Q: What does AFQMC on cohesion (against r2SCAN+rVV10) give for B3 magnesium telluride?
A: The change in cohesive energy on going from DFT to auxiliary-field QMC is -0.13 eV per atom.

Task: estimate the AFQMC on cohesion (against r2SCAN) result for monoclinic Ba1 S4 Sn3 (Pm).
Answer: change in cohesive energy on going from DFT to auxiliary-field QMC 0.10 eV per atom

Task: estimate the AFQMC on cohesion (against r2SCAN+rVV10) result for rhombohedral Sb1 Se3 Si1 (R-3).
Answer: change in cohesive energy on going from DFT to auxiliary-field QMC -0.08 eV per atom

Task: estimate the AFQMC on cohesion (against r2SCAN) result for tetragonal Mg2 N2 Zn1 (I4/mmm).
Answer: change in cohesive energy on going from DFT to auxiliary-field QMC -0.10 eV per atom

Task: estimate the AFQMC on cohesion (against r2SCAN) result for monoclinic O4 Pb1 Zr1 (P2/c).
Answer: change in cohesive energy on going from DFT to auxiliary-field QMC 0.18 eV per atom

Task: estimate the AFQMC on cohesion (against r2SCAN) result for tetragonal As1 In2 P1 (P-4m2).
Answer: change in cohesive energy on going from DFT to auxiliary-field QMC 0.09 eV per atom

Task: estimate the AFQMC on cohesion (against r2SCAN+rVV10) result for CdAlSbTe (R3m).
Answer: change in cohesive energy on going from DFT to auxiliary-field QMC -0.08 eV per atom

Task: estimate the AFQMC on cohesion (against r2SCAN) result for orthorhombic Al1 Mg1 N1 O1 (Pca2_1).
Answer: change in cohesive energy on going from DFT to auxiliary-field QMC -0.01 eV per atom

Task: estimate the AFQMC on cohesion (against r2SCAN+rVV10) result for monoclinic Cs2 O2 S1 Si1 (C2/m).
Answer: change in cohesive energy on going from DFT to auxiliary-field QMC -0.07 eV per atom

Task: estimate the AFQMC on cohesion (against r2SCAN+rVV10) result for monoclinic As1 Rb2 S3 (C2/m).
Answer: change in cohesive energy on going from DFT to auxiliary-field QMC -0.04 eV per atom

Task: estimate the AFQMC on cohesion (against r2SCAN) result for trigonal Al2 Cs2 O7 Sb2 (P-3m1).
Answer: change in cohesive energy on going from DFT to auxiliary-field QMC 0.02 eV per atom

Q: What does AFQMC on cohesion (against r2SCAN+rVV10) give for Ca4P2O (I4/mmm)?
A: The change in cohesive energy on going from DFT to auxiliary-field QMC is -0.35 eV per atom.

Q: What does AFQMC on cohesion (against r2SCAN) give for CsNbN2 (Fd-3m)?
A: The change in cohesive energy on going from DFT to auxiliary-field QMC is 0.14 eV per atom.

Task: estimate the AFQMC on cohesion (against r2SCAN) result for monoclinic Hg1 Nb2 O6 (C2/m).
Answer: change in cohesive energy on going from DFT to auxiliary-field QMC 0.05 eV per atom

Task: estimate the AFQMC on cohesion (against r2SCAN) result for trigonal Ge2 O6 Zr1 (P-31m).
Answer: change in cohesive energy on going from DFT to auxiliary-field QMC 0.06 eV per atom

Q: What does AFQMC on cohesion (against r2SCAN) give for rock salt zinc monoxide (Fm-3m)?
A: The change in cohesive energy on going from DFT to auxiliary-field QMC is 0.05 eV per atom.

Task: estimate the AFQMC on cohesion (against r2SCAN) result for orthorhombic Ba1 N2 Si1 (Cmce).
Answer: change in cohesive energy on going from DFT to auxiliary-field QMC 0.00 eV per atom

Q: What does AFQMC on cohesion (against r2SCAN+rVV10) give for Cs2LiSb (Cmcm)?
A: The change in cohesive energy on going from DFT to auxiliary-field QMC is -0.06 eV per atom.

Task: estimate the AFQMC on cohesion (against r2SCAN+rVV10) result for BaSn2Cl6 (P-31m).
Answer: change in cohesive energy on going from DFT to auxiliary-field QMC -0.02 eV per atom

Q: What does AFQMC on cohesion (against r2SCAN) give for stannite CuZn2InS4 (I-42m)?
A: The change in cohesive energy on going from DFT to auxiliary-field QMC is 0.04 eV per atom.

Task: estimate the AFQMC on cohesion (against r2SCAN) result for orthorhombic magnesium hydroxide fluoride (Pnma).
Answer: change in cohesive energy on going from DFT to auxiliary-field QMC -0.02 eV per atom

Task: estimate the AFQMC on cohesion (against r2SCAN) result for orthorhombic O4 Sn1 Zr1 (Cmmm).
Answer: change in cohesive energy on going from DFT to auxiliary-field QMC 0.11 eV per atom

Task: estimate the AFQMC on cohesion (against r2SCAN) result for orthorhombic Ca3 Cd1 O4 (Cmmm).
Answer: change in cohesive energy on going from DFT to auxiliary-field QMC -0.12 eV per atom

Q: What does AFQMC on cohesion (against r2SCAN) give for monoclinic Ba1 P3 (C2/m)?
A: The change in cohesive energy on going from DFT to auxiliary-field QMC is 0.02 eV per atom.

Task: estimate the AFQMC on cohesion (against r2SCAN) result for rhombohedral Li2 Mg3 Si2 (R3m).
Answer: change in cohesive energy on going from DFT to auxiliary-field QMC -0.01 eV per atom

Task: estimate the AFQMC on cohesion (against r2SCAN+rVV10) result for orthorhombic B1 P1 Si2 (P222_1).
Answer: change in cohesive energy on going from DFT to auxiliary-field QMC -0.15 eV per atom

Task: estimate the AFQMC on cohesion (against r2SCAN) result for trigonal Mg1 O2 Zn1 (P3m1).
Answer: change in cohesive energy on going from DFT to auxiliary-field QMC -0.02 eV per atom

Q: What does AFQMC on cohesion (against r2SCAN) give for AgAsO3 (R-3)?
A: The change in cohesive energy on going from DFT to auxiliary-field QMC is 0.04 eV per atom.

Q: What does AFQMC on cohesion (against r2SCAN) give for Ca3AsN (Pm-3m)?
A: The change in cohesive energy on going from DFT to auxiliary-field QMC is -0.25 eV per atom.

Task: estimate the AFQMC on cohesion (against r2SCAN) result for rhombohedral Ge1 Li2 O6 Te1 (R3).
Answer: change in cohesive energy on going from DFT to auxiliary-field QMC 0.01 eV per atom

Task: estimate the AFQMC on cohesion (against r2SCAN) result for monoclinic Ag1 As1 O2 (C2).
Answer: change in cohesive energy on going from DFT to auxiliary-field QMC 0.01 eV per atom

Task: estimate the AFQMC on cohesion (against r2SCAN+rVV10) result for hexagonal zinc telluride (P6_422).
Answer: change in cohesive energy on going from DFT to auxiliary-field QMC -0.15 eV per atom